Calculated properties

O-deficient site (V_O) with 2 H added, close to the monoclinic HfO2(001)/a-SiO2 interface, at a depth of 2.0 Å in amorphous SiO2 from interface 1; HSE06 (remark: one site in one model; the passivant doesn't stay bonded at the defect; not checked against measurements); binding energy (positive if bound) relative to 2 separate atoms of interstitial H 3.2 Å into the amorphous SiO2 (Fermi level at the VBM of monoclinic HfO2): -2.34 eV